Simulation summary

Crystal; System; Theory; Remark; Result
amorphous Ga-Zn oxide (Ga:Zn = 5:1); "metal with a share of the trapped electrons at interstitial H (charge -1; with two electrons trapped on metals)"; LAK ΔSCF on r2SCAN geometries; "not checked against measurements; a learned potential made the glass; some sites may ionize in a larger cell; some sites aren't minima in HSE06; most sites include a lasting rearrangement of the glass"; Ga 2p ΔBE spread (1σ over the 57 selected sites that are Ga) 0.30 eV
amorphous mixed oxide of indium, gallium and zinc in the atomic proportions 2:1:1; "nearest metal to an H on metal at an O vacancy holding one H (charge -1; with two electrons trapped on metals)"; HSE06 ΔSCF on r2SCAN geometries; "not checked against measurements; a learned potential made the glass; most sites may ionize in a larger cell; some sites aren't minima in HSE06; some sites include a lasting rearrangement of the glass; most sites are probably less stable than at charge +1"; Ga 2p ΔBE spread (1σ over the 10 selected sites that are Ga) 0.37 eV
amorphous mixed oxide of indium, gallium and zinc in the atomic proportions 10:1:1; "metal with a share of the trapped electrons at an O vacancy holding one H (charge -1; with two electrons trapped on metals)"; LAK ΔSCF on r2SCAN geometries; "not checked against measurements; a learned potential made the glass; most sites may ionize in a larger cell; some sites aren't minima in HSE06; some sites include a lasting rearrangement of the glass; most sites are probably less stable than at charge +1"; "Ga 2p ΔBE spread (1σ over the 7 selected sites that are Ga) 0.23 eV; In 3d ΔBE spread (1σ over the 33 selected sites that are In) 0.25 eV"
amorphous GaZnO_x (Ga/Zn = 1/1); nearest metal to an H on metal at interstitial H (charge -1); LAK ΔSCF on r2SCAN geometries; "not checked against measurements; a learned potential made the glass; some sites include a lasting rearrangement of the glass; most sites probably have a lower form"; Ga 2p ΔBE spread (1σ over the 9 selected sites that are Ga) 0.19 eV